DFT results

cubic Ir in Fm3̄m, freestanding 1.09 nm thick membrane with (110) surface orientation, made, 8-atomic-layer slab, ordered O adsorption on the top side at a coverage of 9.5 × 10¹⁴ atoms/cm², conduction along [001] at 300 K by PBEsol + non-self-consistent spin-orbit coupling on rescaled r2SCAN geometries (remark: not checked against measurements; for the clean film: a lower magnetic state may have been missed; for the clean film: functionals differ widely on its moments) -> ballistic conductance normalized to the clean-film value in the same crystallographic direction 0.992
cubic NiAl in Pm3̄m, freestanding 0.72 nm thick membrane with (100) surface orientation, made, 5 atomic layers, Al-terminated on both sides, ordered O adlayer of 6.1 atoms/nm² on the top surface, T = 300 K, transport along [010] by RPBE on rescaled r2SCAN geometries (remark: not checked against measurements; for the clean film: a slightly lower magnetic state may exist) -> ballistic conductance normalized to the clean-film value in the same crystallographic direction 0.643
cubic CoSi in P2₁3, freestanding 0.66 nm thick membrane with (100) surface orientation, made, 12 atomic layers, Co/Si termination on both surfaces, each cut 0.87 Å above the next Co/Si layer, ordered O adlayer on the top surface at 5.2 atoms/nm², T = 300 K, transport along the higher-conductance in-plane <100> direction by PBEsol on rescaled r2SCAN geometries (remark: not checked against measurements; for the clean film: functionals differ widely on its moments) -> ballistic conductance normalized to the clean-film value in the same crystallographic direction 0.801
Rh in Fm-3m, free-standing 1.76 nm thick (111) film, 8 atomic layers, with 8 N atoms/nm² adsorbed in an ordered layer on the top face, 300 K, current along [1-21] by RPBE on rescaled r2SCAN geometries (remark: not checked against measurements; functionals differ widely on its moments; for the clean film: the relaxation wasn't fully converged) -> ballistic conductance normalized to the clean-film value in the same crystallographic direction 0.913
hexagonal TaN in P6̄m2, freestanding 0.72 nm thick membrane with (0001) surface orientation, made, 5 atomic layers, Ta-terminated on both sides, ordered N adlayer of 6.7 atoms/nm² on the top surface, T = 300 K, transport along [11̄00] by PBEsol on rescaled r2SCAN geometries (remark: not checked against measurements; for the clean film: functionals differ widely on its moments) -> ballistic conductance normalized to the clean-film value in the same crystallographic direction 0.823
tetragonal MoSi₂ in I4/mmm, freestanding 0.78 nm thick membrane with (001) surface orientation, made, 6 atomic layers, Si termination top and bottom, bulk-truncated d12(Si–Mo) = 1.29 Å, ordered H adatoms (9.7 nm⁻²) on the top face only, 300 K, I ∥ [110] by r2SCAN (remark: not checked against measurements; for the clean film: very sensitive to the Fermi level) -> ballistic conductance normalized to the clean-film value in the same crystallographic direction 1.76
NiSi2 in Fm-3m, free-standing 0.62 nm thick (111) film, 6 atomic layers, both faces Si-terminated and cut 0.78 Å above the next Ni layer, with 8 Cl atoms/nm² adsorbed in an ordered layer on the top face, 300 K, current along [1-21] by r2SCAN (remark: not checked against measurements; for the clean film: a slightly lower magnetic state may exist) -> ballistic conductance normalized to the clean-film value in the same crystallographic direction 1.12
orthorhombic TiSi₂ in Fddd, freestanding 1.07 nm thick membrane with (001) surface orientation, made, axes a, b, c in increasing length, film of 5 atomic layers with an ordered H adsorbate layer of 5.1 atoms per nm² on top, conduction along [11̄0] at 300 K by PBEsol on rescaled r2SCAN geometries (remark: not checked against measurements; for the clean film: functionals differ widely on its moments) -> ballistic conductance normalized to the clean-film value in the same crystallographic direction 0.915
tetragonal NbAs in I4₁md, freestanding 0.69 nm thick membrane with (100) surface orientation, made, 4-atomic-layer slab, ordered H adsorption on the top side at a coverage of 2.4 × 10¹⁴ atoms/cm², conduction along [010] at 300 K by PBEsol on rescaled r2SCAN geometries (remark: not checked against measurements; a slightly lower magnetic state may exist; for the clean film: a slightly lower magnetic state may exist) -> ballistic conductance normalized to the clean-film value in the same crystallographic direction 0.783
cubic Mo in Im3̄m, freestanding 1.1 nm thick membrane with (100) surface orientation, made, 7-atomic-layer slab, ordered N adsorption on the top side at a coverage of 10.1 × 10¹⁴ atoms/cm², conduction along [001] at 300 K by r2SCAN (remark: not checked against measurements; magnetic here, unlike the bulk, perhaps spuriously; another spin state competes; for the clean film: functionals differ widely on its moments) -> ballistic conductance normalized to the clean-film value in the same crystallographic direction 0.931
hexagonal MoP in P6̄m2, freestanding 0.8 nm thick membrane with (0001) surface orientation, made, 5 atomic layers, Mo-terminated on both sides, ordered N adlayer of 5.5 atoms/nm² on the top surface, T = 300 K, transport along [11̄00] by RPBE on rescaled r2SCAN geometries (remark: not checked against measurements; for the clean film: functionals differ widely on its moments) -> ballistic conductance normalized to the clean-film value in the same crystallographic direction 0.456
orthorhombic NiSi in Pnma, freestanding 0.84 nm thick membrane with (001) surface orientation, made, 12 atomic layers, Si termination top and bottom, bulk-truncated d12(Si–Ni) = 0.59 Å, ordered H adatoms (5.9 nm⁻²) on the top face only, 300 K, I ∥ [010] by RPBE on rescaled r2SCAN geometries (remark: not checked against measurements; for the clean film: a slightly lower magnetic state may exist) -> ballistic conductance normalized to the clean-film value in the same crystallographic direction 0.850
cubic Al₃Sc in Pm3̄m, freestanding 0.71 nm thick membrane with (111) surface orientation, made, 3-atomic-layer slab, ordered O adsorption on the top side at a coverage of 3.5 × 10¹⁴ atoms/cm², conduction along [101̄] at 300 K by r2SCAN (remark: not checked against measurements; for the clean film: very sensitive to the Fermi level) -> ballistic conductance normalized to the clean-film value in the same crystallographic direction 1.04